DFT results

Compound & Space group & Method & Remark & Highest optical phonon frequency at Γ [cm⁻¹] \\
\hline
B2 TiRh & No. 221 & MACE-MPA-0 (machine-learned potential) & without LO-TO splitting & 139 \\
Mg$_2$Cd$_3$S$_4$Se & No. 44 & DFT (PBEsol) & without LO-TO splitting & 364 \\